Simulation summary

Compound & Space group & System & Method & Result \\
\hline
Bi4CuMg2NiSm2 (001) & No. 25 & no spin & r2SCAN+rVV10 & surface energy γ 0.6 J/m² \\
AsB3Na & No. 164 & - & HSE06 hybrid DFT & calculated E_gap 3.0 eV \\